Calculations on K3Na3MnBr8 (R-3m) with r2SCAN+U+rVV10 yield an average electron effective mass of 0.40 m0.
Calculations on Mg2PbBi2 (P-3m1) with r2SCAN+rVV10 yield an average electron effective mass of 0.10 m0.
With r2SCAN+rVV10, we obtain for Cs3PmBi2Te6 (C2/m) an average electron effective mass of 0.51 m0.
With r2SCAN meta-GGA, we obtain for SrTiSi2O7 (C2) an average electron effective mass of 22.00 m0.
With r2SCAN meta-GGA, we obtain for MnSbS2Cl (C2/m) an average electron effective mass of 0.53 m0.
Calculations on CsCrNpS4 (P-1) with r2SCAN+rVV10 yield an average electron effective mass of 1.30 m0.
With r2SCAN+rVV10, we obtain for Rb2SrI2Cl2 (I4/mmm) an average electron effective mass of 0.37 m0.
Calculations on HoIBr2 (C2/m) with r2SCAN+rVV10 yield an average electron effective mass of 0.83 m0.
Calculations on K4La3PuTe8 (R-3m) with r2SCAN+rVV10 yield an average electron effective mass of 11.00 m0.
With r2SCAN+rVV10, we obtain for Na10Se4S (I4/m) an average electron effective mass of 0.28 m0.
With r2SCAN meta-GGA, we obtain for argyrodite-type Ag7TaS6 (Pc) an average electron effective mass of 0.31 m0.
With r2SCAN meta-GGA, we obtain for calcium metavanadate (P-31m) an average electron effective mass of 3.20 m0.
With r2SCAN+rVV10, we obtain for Li2PbI4 (C2/m) an average electron effective mass of 0.37 m0.
With r2SCAN+rVV10, we obtain for C8H3Cl3N2O2 (P-1) an average electron effective mass of 4.20 m0.
With r2SCAN+U, we obtain for Mn3TiO8 (P6_3mc) an average electron effective mass of 2.40 m0.
Calculations on BaTi2F10 (C2/c) with r2SCAN meta-GGA yield an average electron effective mass of 8.10 m0.
With r2SCAN meta-GGA, we obtain for Bi4Ru6O19 (P1) an average electron effective mass of 9.50 m0.
With r2SCAN+U, we obtain for monoclinic double perovskite Sr2CrSbO6 (C2/m) an average electron effective mass of 0.73 m0.
Calculations on gadolinium oxide hydroxide (P2_1/m) with r2SCAN meta-GGA yield an average electron effective mass of 0.65 m0.
With r2SCAN meta-GGA, we obtain for Ba3ThZr2O9 (P-3m1) an average electron effective mass of 0.70 m0.
With r2SCAN meta-GGA, we obtain for Ca5As2OS (Cmc2_1) an average electron effective mass of 0.40 m0.
Calculations on Sr4AsSe2Cl (I4/mmm) with r2SCAN+rVV10 yield an average electron effective mass of 0.40 m0.
Calculations on LaCu2CmO4 (P-3m1) with r2SCAN meta-GGA yield an average electron effective mass of 1.20 m0.
Calculations on C14H38N8NiO12 (P-1) with r2SCAN+rVV10 yield an average electron effective mass of 14.00 m0.